1. amorphous In-Ga-O with In:Ga = 1:2, O vacancy (charge +1; the missing O was bonded to 3 Ga; nearest metals Ga at 1.9 Å, Ga at 2.0 Å, Ga at 2.5 Å, In at 3.2 Å and Ga at 3.3 Å): LAK on r2SCAN geometries (remark: not checked against measurements; a learned potential made the glass; it may ionize in a larger cell; this form is never the stable one in HSE06) standard deviation of the full EPR spectrum due to In, Ga and H hyperfine splittings 116.3 mT, second-moment width √M_2 of the full In, Ga and H ESR hyperfine envelope omitting the nucleus with the largest share of M_2 18.6 mT, PR_spin (fraction of cell, ≈180 atoms) 0.030
2. the gas-phase dissociative ionization e⁻ + IrF2Cl → IrF2⁺ + Cl + 2 e⁻: r2SCAN-D4//ωB97X-D3(BJ) (remark: not checked against measurements) thermodynamic threshold energy at 0 K 13.15 eV
3. Sr/1H-MoS₂ monolayer with one upper-face S monovacancy (one Sr atom, no substrate), landing site when arriving from above: r2SCAN+rVV10 (remark: this method missed its lab check) z coordinate relative to the sheet's mid-plane 2.74 Å
4. interstitial Ca atom in organosilicate glass (SiCOH) with CH3:Si = 1:1, most stable site in each amorphous cell, cell-averaged: HSE06 on r2SCAN geometries (remark: not checked against measurements; the glass is a bond-switching model) (+2/0) charge transition level above the VBM 4.04 eV
5. an O vacancy with added 2 H near the interface of amorphous Al2O3 on amorphous InGaZnO4, 2.4 Å into the amorphous InGaZnO4 from interface 1: r²SCAN (remark: one site in one model; a nearby site is lower; a lower state of another sort isn't counted; a lower structure may be missing; includes a wider rearrangement of the stack; not checked against measurements) E_bind (>0 if bound) with respect to 2 separate H_i at 4.7 Å inside a-InGaZnO₄, E_F at the a-InGaZnO₄ conduction-band minimum -0.60 eV
6. amorphous In-Ga-Zn oxide (In:Ga:Zn = 2:3:1), Ga atom (bonded to 4 O; 2.76 Å from the defect) at interstitial H (charge -1; as H on metal; nearest metals Ga at 1.8 Å, In at 2.0 Å, Ga at 2.8 Å, Ga at 3.0 Å and Ga at 3.2 Å): r²SCAN (remark: not checked against measurements; a learned potential made the glass; usually not the lowest form at this charge; without the cell's charged background, about 0.2 eV higher per unit of positive charge; with the core hole its sign may differ) Ga 1s BE shift (initial state only) vs. mean Ga BE of the defect-free film -0.10 eV, defect-induced initial-state shift in the Ga 1s binding energy of the same atom 0.04 eV
7. dissociation of Ru(TMM)(CO)* into Ru(CO)* and TMM* on Ru(101̄1), tmm: trimethylenemethane: harmonic transition-state theory on r2SCAN+rVV10//rev-vdW-DF2 (remark: the same calculation in rev-vdW-DF2 missed its lab check on barriers; no saddle was found on the path) log₁₀ of the forward rate constant k_f (s⁻¹) at 200 °C 6.5, log₁₀ of the forward rate constant k_f (s⁻¹) at 300 °C 7.8, log₁₀ of the forward rate constant k_f (s⁻¹) at 400 °C 8.7, log10 of the reverse rate constant in s⁻¹ at 300 °C, per site at unit coverages 6.4
8. gaseous MoCpBr2⁻, triplet, anion of: dibromo(cyclopentadienyl)molybdenum: B2GP-PLYP-D3(BJ)//ωB97X-D3(BJ) ΔE_el(triplet → quintet) 0.32 eV
9. bismuth-doped silicon (Fd-3m) with a substitutional dopant concentration of 2.3×10²⁰ cm⁻³ (0.463 at.%), non-SOC calculation, ordered array of neutral impurities, host at its undoped r2SCAN lattice constants: TASK on r2SCAN geometries (remark: the same calculation in HSE06 missed its lab check) computed doping-induced band gap change between the host-like band edges -0.029 eV
10. Ru atom dissolved interstitially in amorphous HfSiO₄, midgap Fermi level: r2SCAN+rVV10 on r2SCAN geometries (remark: not checked against measurements; a learned potential made the glass) preferred charge state 2 e
11. ligand substitution [Ru(H₂O)₆]²⁺ + CH₂N₅⁻ ⇄ [Ru(CH₂N₅)(H₂O)₅]⁺ + H₂O in aqueous medium, ligand, in any protonation state: 5-aminotetrazolate: ωB97M-V/SMD//B3LYP-D4 with 12 explicit outer waters (remark: this method missed its lab check; the method's mean absolute error on like measurements is 1.8 log units; a structure keeps a stray imaginary mode) log₁₀ K_bind (25 °C) 9.7, standard reaction free energy ΔG° at 25 °C -55.6 kJ/mol
12. gas-phase dissociation WO(NMe2)2 → W(NMe2)2 + O: ωB97M-V//ωB97X-D3(BJ) (remark: not checked against measurements; a ground state's spin is unsure) ΔE_diss(0 K) 7.80 eV